Calculated properties

Q: What does PBEsol give for Cs2PdH4 [P42/mnm] (+1.2% uniaxial strain along [001])?
A: The calculated band-gap energy is 2.98 eV.